Simulation summary

optB88-vdW//r²SCAN+rVV10 gives trichloro(cyclopentadienyl)hafnium adsorbed on a full inhibitor layer of aniline (bound by aniline → C6H6N* + ½ H2; 2.0 per nm²) on clean (110) surface of tungsten (1.48 nm² cell) (remark: not checked against measurements; the adsorbed precursor has a lower state, perhaps behind a barrier) an adsorption energy of the intact molecule, negative when bound of -0.84 eV.
rev-vdW-DF2//r²SCAN+rVV10 gives Hf(NO3)4 adsorbed on a full inhibitor layer of (dimethylamino)trimethylsilane (bound by SiMe3(NMe2) + H* → SiC3H9* + C2H7N; 2.8 per nm²), less one molecule per cell, on a-SiO$_2$ slab with 4.1 surface OH per nm² (1.45 nm² cell) (remark: not checked against measurements; one patch of a glass that a learned potential made; the slab has a lower form) an adsorption energy of the intact molecule, negative when bound of -0.77 eV.
optB88-vdW//r²SCAN+rVV10 predicts that bis(ethylcyclopentadienyl)ruthenium adsorbed on a full inhibitor layer of pentanenitrile (bound by BuCN → C5H8N* + ½ H2; 2.5 per nm²) on bare Ru(0001) (1.57 nm² cell) (remark: not checked against measurements) has an adsorption energy of the intact molecule, negative when bound of -1.06 eV.
r²SCAN+rVV10 gives (cyclopentadienyl)tris(dimethylamido)hafnium adsorbed on a full inhibitor layer of butylamine (bound by BuNH2 → C4H11N*; 1.7 per nm²) on amorphous Si$_3$N$_4$ with 4.3 NH$_2$ and 4.3 NH per 100 Å² of surface (1.16 nm² cell) (remark: not checked against measurements; one patch of a glass that a learned potential made; the slab has a lower form) an adsorption energy of the intact molecule, negative when bound of -1.06 eV.